First-principles data

Task: estimate the PBEsol ΔSCF on r²SCAN+rVV10 geometries result for an I atom (bonded to Hf; one of 2 alike) of intact adsorbed HfI4 on CoSi<sub>2</sub>(111) (bare, Si-Co-Si termination) (coverage = 0.91/nm2) (remark: its lab check passed, but had no case like this; at best metastable, as a reacted form is lower).
Answer: I 3d5/2 core-level binding energy relative to E<sub>F</sub> (calibrated against one experimental peak) 619.39 eV